1. Zr3Ni3Sb4 [I-43d, no. 220]: HSE formation energy -0.81 eV/atom
2. ThRh2In2 [Cmc2_1, no. 36]: r²SCAN formation energy -0.72 eV/atom
3. In2Sn3Bi2 [Pnnm]: r²SCAN+rVV10 formation energy 0.12 eV/atom
4. barium tetragermanate-type BaSi4O9 [P321, no. 150]: HSE formation energy -2.95 eV/atom
5. SnSi3O8 [P3221]: HSE formation energy -2.52 eV/atom
6. shandite-type Ni3Sn2S2 [R-3m, no. 166]: r²SCAN+rVV10 formation energy -0.42 eV/atom
7. ZrSnSe4 [Imm2, no. 44]: r²SCAN+rVV10 formation energy -0.95 eV/atom
8. Rb4Ni3F10 [I4/mmm, no. 139]: r²SCAN+U formation energy -2.69 eV/atom
9. RbV(HPO3)2 [Cmc2_1, no. 36]: r²SCAN+U formation energy -2.10 eV/atom
10. CuNiMnO4 [P4_122, no. 91]: r²SCAN+U formation energy -1.37 eV/atom
11. ZnAl2O4 [R-3]: r²SCAN0 formation energy -2.91 eV/atom; vs measured: ZnAl2O4 (Fd-3m): formation enthalpy = -2071 kJ/mol (298 K)
12. TiZn2Ge [P4/mmm]: r²SCAN formation energy -0.31 eV/atom
13. FeSn4 [P4/mmm, no. 123], spin-paired calculation: r²SCAN formation energy 0.22 eV/atom
14. Cu3ZnW4O16 [P1, no. 1]: r²SCAN+U formation energy -1.83 eV/atom
15. W3Mn20C6 [R-3m]: r²SCAN formation energy 0.09 eV/atom
16. PbGa2O4 [Ama2]: r²SCAN+rVV10 formation energy -1.88 eV/atom
17. AgCd2AlTe4 [I-4, no. 82]: r²SCAN+rVV10 formation energy -0.45 eV/atom
18. NiPdSi2 [Pmc2_1, no. 26]: r²SCAN+rVV10 formation energy -0.49 eV/atom
19. Ca2AsI [R-3m]: r²SCAN+rVV10 formation energy -1.65 eV/atom
20. chalcopyrite TlCuSe2: r²SCAN+rVV10 formation energy -0.28 eV/atom; vs measured: formation enthalpy = -97.91 kJ/mol (298 K, EMF)
21. YZrGa3 [Cmcm, no. 63]: r²SCAN formation energy -0.73 eV/atom
22. V2SiO5 [I4_1/amd, no. 141]: r²SCAN formation energy -2.80 eV/atom
23. CuCrTeO6 [P21]: r²SCAN+U formation energy -1.29 eV/atom
24. Bi4SnTe7 [P-3m1, no. 164]: optB86b-vdW formation energy -0.24 eV/atom; vs measured: formation enthalpy = -255.8 kJ/mol (298 K, EMF)
25. Ba3Ta2O8 [I4_1/a, no. 88]: r²SCAN formation energy -3.16 eV/atom
26. KBa4Bi3O [I4/mcm]: r²SCANh formation energy -1.51 eV/atom
27. ordered In0.75Ga1.25O3 [Ia-3d, no. 230]: HSE formation energy -1.78 eV/atom
28. PdAs2 [Pa-3]: r²SCAN formation energy -0.34 eV/atom
29. Nb5S2 [I4/mmm]: rev-vdW-DF2 formation energy -0.61 eV/atom
30. Sn2O3 [R-3, no. 148]: r²SCAN formation energy -1.62 eV/atom
31. Si2Se [P2_12_12, no. 18]: r²SCAN+rVV10 formation energy -0.10 eV/atom
32. YS2 [C2/m, no. 12]: r²SCAN formation energy -2.01 eV/atom